First-principles data

Ni3Si (Pm-3m), Br trapped at a vacancy of Ni, Br next to 11 Ni and 1 Si, one Si atom moved from its own site to a site of Ni, including the vacancy's formation, Br taken from Br2 gas, removed Ni referred to the pure element by RPBE on rescaled r2SCAN geometries (remark: not checked against measurements) → heat of solution without zero-point correction 4.71 eV, energy of dissolution (r2SCAN ZPVE included) 4.73 eV
Ti₅Si₃ (No. 193), vanadium interstitial by r²SCAN (remark: not checked against measurements) → solution energy of V relative to bulk V 2.54 eV
Ta_i in amorphous Ti₃₅Al₁₅N₅₀, relaxed from the largest voids, mean over sites by RPBE on r2SCAN geometries (remark: not checked against measurements; a learned potential made the glass; an estimate, as the glass settled further at some sites) → solution energy relative to bulk Ta 0.43 eV
Ta₄N₅ (No. 87), one C atom captured by the Ta monovacancy, C next to 1 N, host N displaced off the lattice sites, including the vacancy's formation, C taken from diamond, removed Ta referred to the pure element by PBEsol on rescaled r2SCAN geometries (remark: not checked against measurements; a site further from the vacancy may bind it more) → heat of solution without zero-point correction 6.04 eV
Ni₂Al₃ (No. 164), Zn replacing Ni, rich limits set by the pure elements or spontaneous vacancies, ignoring other compounds by PBEsol on r2SCAN geometries (remark: not checked against measurements) → heat of solution of bulk zinc at the Ni-rich limit 1.39 eV, heat of solution of bulk zinc at the Al-rich limit -0.16 eV
MoC (No. 187), one F atom captured by the Mo monovacancy, F next to 5 Mo and 4 C, host C displaced off the lattice sites, including the vacancy's formation, F taken from F2 gas, removed Mo referred to the pure element by PBEsol on rescaled r2SCAN geometries (remark: not checked against measurements) → heat of solution without zero-point correction 4.68 eV, energy of dissolution (r2SCAN ZPVE included) 4.71 eV
Ni₂Si (No. 62), Hf replacing Si by RPBE on r2SCAN geometries (remark: not checked against measurements) → dissolution energy of Hf with elemental bulk Hf and Si as reference states 0.94 eV
ZrB₂ (No. 191), Re replacing Zr by RPBE on r2SCAN geometries (remark: not checked against measurements; may not be converged with the cell's size) → dissolution energy of Re with elemental bulk Re and Zr as reference states 3.82 eV
Ti3SiC2 (P63/mmc), Pd on Ti's site, the lowest of the inequivalent sites by r²SCAN (remark: not checked against measurements) → dissolution energy of Pd with elemental bulk Pd and Ti as reference states 3.06 eV
RhSi (No. 62), Os replacing Si by r²SCAN (remark: not checked against measurements) → dissolution energy of Os with elemental bulk Os and Si as reference states 4.46 eV
NbC (No. 225), Si interstitial by PBEsol on r2SCAN geometries (remark: not checked against measurements; the ideal crystal is unstable in this method) → solution energy of Si relative to bulk Si 6.05 eV
RhAl (No. 221), Ru replacing Rh, rich limits set by the pure elements or spontaneous vacancies, ignoring other compounds by optB86b-vdW on r2SCAN geometries (remark: not checked against measurements) → heat of solution of bulk ruthenium at the Rh-rich limit 0.22 eV, heat of solution of bulk ruthenium at the Al-rich limit -1.51 eV
NbN (No. 187), Ir replacing N, rich limits set by the pure elements or spontaneous vacancies, ignoring other compounds by optB86b-vdW on r2SCAN geometries (remark: not checked against measurements) → heat of solution of bulk iridium at the Nb-rich limit 6.82 eV, heat of solution of bulk iridium at the N-rich limit 9.49 eV
Hf (P63/mmc), Cd on Hf's site by r²SCAN (remark: not checked against measurements) → solution energy of Cd relative to bulk Cd 0.12 eV
IrSi (No. 62), Zn replacing Ir, rich limits set by the pure elements or spontaneous vacancies, ignoring other compounds by optB86b-vdW on r2SCAN geometries (remark: not checked against measurements) → heat of solution of bulk zinc at the Ir-rich limit 0.84 eV, heat of solution of bulk zinc at the Si-rich limit -0.46 eV
MoN (Pnma), Na on Mo's site by optB86b-vdW on r2SCAN geometries (remark: not checked against measurements; the perfect host can distort, which makes this less sure) → dissolution energy of Na with elemental bulk Na and Mo as reference states 0.86 eV